| compound | symmetry | theory | remark | energy relative to the composition-weighted average of Ni<sub>2</sub>AlB<sub>2</sub> and Mo<sub>2</sub>AlB<sub>2</sub> in their Cmmm forms [meV atom⁻¹] |
|---|---|---|---|---|
| monoclinic Ni<sub>3</sub>MoAl<sub>2</sub>B<sub>4</sub> | Cm | vdW-DF | doubtful: it includes the strain energy of another functional's geometry | 48.86 |